Computed values

crystal, method, remark, result
amorphous Ge19Se58Te23, r2SCAN with HSE06's shift, "a learned potential made the glass; this method failed a lab check: Tauc gap, between like materials", calculated Tauc bandgap Eg 1.18 eV
amorphous As31Se69, r2SCAN+rVV10, a learned potential made the glass, mass per unit volume 4.392 g/cm3; Young's modulus E 14.9 GPa; average coordination number 2.32; average bond length d_avg 2.414 Å; formation energy E_f -0.00563 eV atom⁻¹
amorphous Al80Zn20 oxide, r2SCAN+rVV10, a learned potential made the glass, mass per unit volume 3.519 g/cm3; Young's modulus E 139 GPa; average cation CN 4.44; average bond length d_avg 1.836 Å; formation energy E_f -2.94 eV atom⁻¹
glassy Ge₃₄Te₂₀Se₄₆, DFT (r2SCAN), a learned potential made the glass, DC dielectric constant 11.3